First-principles data

crystal & system & theory & remark & result \\
\hline
amorphous In-Zn mixed oxide with a molar In-to-Zn ratio of 1:1 & O atom (bonded to 2 In and 1 Zn at 1.98 to 2.11 Å), undefected host, quenched structure no. 7 & r2SCAN with semicore states & such values missed their lab check; a learned potential made the glass & oxygen-17 quadrupolar coupling C_Q 5.23 MHz \\
amorphous In-Zn oxide (In:Zn = 5:1) & O atom (bonded to 4 In; 2.97 Å from the defect) at interstitial H (charge -1; as a hydroxyl; nearest metals In at 2.6 Å, In at 2.7 Å, In at 2.7 Å, In at 3.0 Å and In at 3.1 Å) & HSE06 on r2SCAN geometries & such values missed their lab check; a learned potential made the glass; it may ionize in a larger cell; metals trap two of the electrons, and in HSE06 such forms are almost never as stable as charge +1; includes a lasting rearrangement of the glass & oxygen-17 quadrupolar coupling C_Q -2.10 MHz \\
amorphous In-Ga-Zn-O (In:Ga:Zn = 10:1:1) & O atom (bonded to 4 In at 2.07 to 2.34 Å), undefected host, quenched structure no. 7 & LAK on r2SCAN geometries & such values missed their lab check; a learned potential made the glass & oxygen-17 quadrupolar coupling C_Q -2.61 MHz \\
amorphous In-Zn mixed oxide with a molar In-to-Zn ratio of 1:3 & O atom (bonded to 4 Zn; 2.99 Å from the defect) at interstitial H (charge -1; as H on metal; nearest metals Zn at 1.6 Å, In at 1.9 Å, Zn at 2.7 Å, Zn at 3.0 Å and Zn at 3.1 Å) & r2SCAN & such values missed their lab check; a learned potential made the glass; usually not the lowest form at this charge; the sign means little, as η is near 1 & oxygen-17 quadrupolar coupling C_Q -2.16 MHz; quadrupolar asymmetry 0.91 \\
amorphous Ga-Zn oxide (Ga:Zn = 5:1) & O atom (bonded to 2 Ga and 1 Zn; 2.79 Å from the defect) at an O vacancy with one H 2.1 Å away (charge -1; as H on metal; the missing O was bonded to 3 Ga; the metals nearest to the vacant site are Ga at 1.5 Å, Ga at 1.7 Å, Ga at 2.5 Å, Ga at 3.5 Å and Zn at 3.5 Å) & HSE06 on r2SCAN geometries & such values missed their lab check; a learned potential made the glass; metals trap two of the electrons & oxygen-17 quadrupolar coupling C_Q -5.39 MHz \\
amorphous In-Ga oxide (In:Ga = 1:1) & O atom (bonded to 1 In and 3 Ga at 1.91 to 2.45 Å), defect-free, quenched sample 7 & r2SCAN with semicore states & such values missed their lab check; a learned potential made the glass & oxygen-17 quadrupolar coupling C_Q -3.47 MHz \\
amorphous In-Ga-Zn-O (In:Ga:Zn = 1:3:2) & O atom (bonded to 1 In, 1 Ga and 2 Zn; 3.50 Å from the defect) at an O vacancy holding one H (charge +1; as H on metal; the missing O was bonded to 2 In, 1 Ga and 1 Zn; nearest metals In at 2.0 Å, Zn at 2.1 Å, In at 2.4 Å, Ga at 3.0 Å and Ga at 3.3 Å) & r2SCAN & such values missed their lab check; a learned potential made the glass & oxygen-17 quadrupolar coupling C_Q -2.60 MHz; quadrupolar asymmetry 0.52 \\
amorphous In-Zn oxide (In:Zn = 1:2) & O atom (bonded to 4 Zn; 3.91 Å from the defect) at an O vacancy with one H 3.9 Å away (charge -1; as H on metal; the missing O was bonded to 1 In and 3 Zn; the metals nearest to the vacant site are In at 1.7 Å, Zn at 1.8 Å, In at 2.4 Å, In at 2.5 Å and Zn at 3.2 Å) & LAK on r2SCAN geometries & such values missed their lab check; a learned potential made the glass; it may ionize in a larger cell; metals trap two of the electrons, and in HSE06 such forms are almost never as stable as charge +1; includes a lasting rearrangement of the glass & oxygen-17 quadrupolar coupling C_Q -2.96 MHz \\
amorphous In-Zn mixed oxide with a molar In-to-Zn ratio of 1:5 & O atom (bonded to 4 Zn; 3.03 Å from the defect) at an O vacancy with one H 3.5 Å away (charge -1; as H on metal; the missing O was bonded to 1 In and 3 Zn; the metals nearest to the vacant site are In at 1.6 Å, Zn at 1.9 Å, Zn at 2.6 Å, Zn at 2.6 Å and Zn at 3.0 Å) & LAK on r2SCAN geometries & such values missed their lab check; a learned potential made the glass; metals trap two of the electrons, and in HSE06 such forms are almost never as stable as charge +1; includes a lasting rearrangement of the glass & oxygen-17 quadrupolar coupling C_Q -2.44 MHz \\
a-InGaZnO4 at a low density of 5.53 g/cm³ & O atom (bonded to 1 In, 1 Ga and 1 Zn; to 2 In, 1 Ga and 1 Zn without the defect; 3.57 Å from the defect) at an O vacancy with one H 2.7 Å away (charge -1; as H on metal; the missing O was bonded to 1 Ga and 2 Zn; the metals nearest to the vacant site are Ga at 1.4 Å, Zn at 1.8 Å, Ga at 2.9 Å, Zn at 3.4 Å and Ga at 3.7 Å) & HSE06 on r2SCAN geometries & such values missed their lab check; a learned potential made the glass; metals trap two of the electrons, and in HSE06 such forms are almost never as stable as charge +1 & oxygen-17 quadrupolar coupling C_Q 4.08 MHz \\
amorphous In-Ga-Zn-O (In:Ga:Zn = 2:3:1) & O atom (bonded to 1 In, 1 Ga and 2 Zn; 3.04 Å from the defect) at an O vacancy holding one H (charge -1; as H on metal; the missing O was bonded to 1 In, 1 Ga and 1 Zn; nearest metals In at 1.8 Å, Zn at 2.1 Å, Ga at 2.3 Å, In at 3.2 Å and In at 3.3 Å) & HSE06 on r2SCAN geometries & such values missed their lab check; a learned potential made the glass; it may ionize in a larger cell; metals trap two of the electrons, and in HSE06 such forms are almost never as stable as charge +1; includes a lasting rearrangement of the glass & oxygen-17 quadrupolar coupling C_Q -2.72 MHz \\
amorphous In-Ga mixed oxide with a molar In-to-Ga ratio of 1:5 & O atom (bonded to 2 Ga; 2.90 Å from the defect) at an O vacancy holding one H (charge -1; as H on metal; the missing O was bonded to 1 In and 2 Ga; nearest metals Ga at 1.4 Å, Ga at 1.6 Å, In at 2.4 Å, Ga at 2.9 Å and Ga at 3.4 Å) & LAK on r2SCAN geometries & such values missed their lab check; a learned potential made the glass; metals trap two of the electrons, and in HSE06 such forms are almost never as stable as charge +1 & oxygen-17 quadrupolar coupling C_Q 3.88 MHz \\
amorphous In-Ga-Zn-O (In:Ga:Zn = 3:2:1) & O atom (bonded to 3 In at 2.01 to 2.11 Å), undefected host, quenched structure no. 4 & LAK on r2SCAN geometries & such values missed their lab check; a learned potential made the glass & oxygen-17 quadrupolar coupling C_Q 4.09 MHz \\
amorphous Ga-Zn oxide (Ga:Zn = 2:1) & O atom (bonded to 2 Ga and 1 Zn; 2.77 Å from the defect) at an O vacancy holding one H (charge +1; as H on metal; the missing O was bonded to 3 Ga; nearest metals Ga at 1.8 Å, Ga at 1.9 Å, Ga at 2.9 Å, Ga at 3.5 Å and Zn at 3.5 Å) & LAK on r2SCAN geometries & such values missed their lab check; a learned potential made the glass & oxygen-17 quadrupolar coupling C_Q 4.51 MHz \\
amorphous Ga-Zn mixed oxide with a molar Ga-to-Zn ratio of 1:1 & O atom (bonded to 2 Ga and 2 Zn; to 2 Ga and 1 Zn without the defect; 3.68 Å from the defect) at interstitial H (charge -1; as a hydroxyl; nearest metals Zn at 2.3 Å, Zn at 2.4 Å, Ga at 2.6 Å, Zn at 2.9 Å and Ga at 2.9 Å) & r2SCAN & such values missed their lab check; a learned potential made the glass; metals trap two of the electrons; includes a lasting rearrangement of the glass; the sign means little, as η is near 1 & oxygen-17 quadrupolar coupling C_Q 3.64 MHz; quadrupolar asymmetry 0.94 \\
amorphous In-Ga mixed oxide with a molar In-to-Ga ratio of 1:2 & O atom (bonded to 1 In and 2 Ga; 3.77 Å from the defect) at an O vacancy with one H 4.3 Å away (charge +1; as H on metal; the missing O was bonded to 1 In and 2 Ga; the metals nearest to the vacant site are Ga at 1.9 Å, In at 2.0 Å, Ga at 2.3 Å, In at 2.9 Å and Ga at 3.5 Å) & r2SCAN & such values missed their lab check; a learned potential made the glass & oxygen-17 quadrupolar coupling C_Q 4.04 MHz; quadrupolar asymmetry 0.38 \\